Compound	Symmetry	System	Functional	Remark	Calculated bandgap energy [eV]	expt.
orthorhombic MoZr3	Immm, no. 71	-	DFT-HSE06	-	0.00	-
Ru3Pt2Ni	P4/mmm	-0.75% biaxial strain in the (100) plane	mBEEF	-	0.00	-
rhombohedral GaIn2Lu2N5	R-3m, no. 166	-	TASK	-	2.15	-
RbTlS	R3m	-	DFT-HSE06	-	2.15	-
TiVGe	I4/mmm	+1% uniaxial strain along [100], other dimensions held	HSEsol	-	0.00	-
tetragonal ordered ZnSn0.5Si0.5N2	I-4, no. 82	+1% biaxial strain parallel to (001)	TM	-	1.40	-
tetragonal hafnium silicate (HfSiO4)	I4_1/a, no. 88	cell parameters taken from TiSiO4	HISS	-	8.11	unstrained HfSiO4 (amorphous): band gap = 6.0 eV
CsPdO6Br	P312	-	evGW0@PBEsol	-	3.35	-
orthorhombic ordered Ge0.5Si0.5O2	Cmmm, no. 65	under an applied pressure of 3 GPa	B1WC	-	5.07	-
triclinic ordered Hf0.5Zr0.5S0.5Se1.5	P1, no. 1	-	HISS	-	1.48	-
cubic polonium dioxide (PoO2)	Fm-3m, no. 225	+2% biaxial strain parallel to (001)	HISS+SOC	-	2.15	-
monoclinic Ge3Si6C	Cm, no. 8	-3% [001] uniaxial strain	HISS	-	0.87	-
monoclinic Cu2Ge3O8	C2/m, no. 12	-	PBEsol+U	not the ground state	1.32	-
monoclinic Ge5C	P2_1, no. 4	-	DFT-HSE06	-	0.00	-
trigonal Pd9VTa2	P-3m1, no. 164	-	PBEsol+DMFT	-	0.00	-
orthorhombic Pd2LaMg2	Fmmm, no. 69	-	DFT-r2SCAN	-	0.00	-
tetragonal Hg4BeSe5	I-4, no. 82	-	GW (G0W0 from HSE06)	-	0.70	-
tetragonal ordered Cs0.5Rb0.5CdP	P4mm, no. 99	-0.8% biaxial strain parallel to (001)	DFT-HSE06	-	1.15	-
Co2Sn2Ge	P-3m1	on the lattice of Co2Al2Ge	DFT-HSE06	-	0.00	-
trigonal Sr2BaSb2	P-3m1, no. 164	-	revPBE0	-	2.44	-
Ta2NiAl3	P63/mmc	-	vdW-DF-cx	-	0.00	-
ZnRhF6	R-3	-	DFT-HSE06	-	2.17	-
cubic cadmium polonide (CdPo)	F-43m, no. 216	-	OFR2	-	0.00	-
cubic SnPdMgLi	F-43m, no. 216	-	DFT-HSE06	-	0.00	-
tetragonal ordered BeS0.5Te0.5	I-42d, no. 122	+1.2% biaxial strain parallel to (001)	DFT-HSE06	-	2.86	-
rhombohedral Mo4Ti	R-3m, no. 166	-	rVV10	-	0.00	-
trigonal ordered Cd0.5Zn0.5S	P3m1, no. 156	-	DD-PBE0	-	2.51	-
magnesium metasilicate post-perovskite	-	[010], [100] shear strain component = +1.12%	HISS	-	8.64	unstrained MgSiO3 (enstatite, Pbca): band gap = 8.8 eV (300 K, normal-incidence specular reflectance)
tetragonal AgCs2Cl7	I4/mmm, no. 139	+1.6% [001] uniaxial strain	DFT-HSE06	-	1.84	-
tetragonal LiAu4	I4/mmm, no. 139	cell parameters taken from Au4Cu	DFT-r2SCAN	-	0.00	-
orthorhombic MoWTa	Amm2, no. 38	-	SG4	-	0.00	-
orthorhombic YGe2	Fddd, no. 70	-	DFT-r2SCAN	-	0.00	YGe2 (phase not stated): band gap = 0 eV (a metal, no gap)